Simulation summary

| crystal | space group | functional | calculated E_gap [eV] |
|---|---|---|---|
| Ba3In2O5Cl2 | I4/mmm | DFT-HSE06 | 2.93 |
| CoPd6Cu3 | P21/m | DFT-r2SCAN | 0.00 |